DFT results

We ran DFT (LDA) on Ga₂AlN₃ (Immm, No. 71) (uniaxial [001] strain of +1%) and found that its volume is 9 A^3/atom.

When Ta₂PSbS₂ (Cm, No. 8) ([010], [100] shear strain component = +2.25%) is calculated with DFT-PBE, the density of states within about 0.2 eV of the Fermi energy is 0.333 states/eV per atom, the E(ε) − E(0) is 1.536 meV atom⁻¹ and the shear stress is 1.159 GPa.

When La₂AlGaSe₆ (P4/mmm, No. 123) is calculated with DFT-PBEsol, the formation energy per atom is -1.0 eV atom⁻¹.

When cubic strontium zirconium oxide (Pm3̄m, No. 221) is calculated with DFT-PBE, the calculated lowest direct band-gap energy E_dir is 3.624 eV.

We ran DFT (r2SCAN) on TiGeSi₂O₈ (Immm, No. 71) (-1% (100) biaxial strain) and found that its effective mass of electrons is 1.15 m_e.

We ran DFT-PBE on tetragonal titanium(II) hydride and found that its lowest zone-centre optic mode frequency (negative when imaginary) is 1090 cm-1.

We ran PBE+U on CrVO₃F (Cmcm, No. 63) and found that its volume is 11 A^3/atom.

We ran DFT-PBEsol on LiIn₅Te₈ (C2, No. 5) and found that its formation energy per atom is -0.4 eV atom⁻¹.

We ran DFT-PBEsol on PtNi₃Ge₂Si₂ (Pm, No. 6) (uniaxial [001] strain of +3%) and found that its calculated band gap is 0.0 eV.

We ran PET-MAD-S 1.6 (machine-learned potential) on rock-salt TiN (Fm-3m) (+1% biaxial strain in the (110) plane) and found that its E(ε) − E(0) is 2.934 meV atom⁻¹ and its mean in-plane stress (negative in compression) is 4.828 GPa.

We ran MACE-MPA-0 (machine-learned potential) on ScBa₂TaO₆ (Pmm2, No. 25) and found that its volume is 15 A^3/atom.

We ran DFT-PBE on Pd3Ga2Sn2 (Cm) and found that its volume is 19 A^3/atom.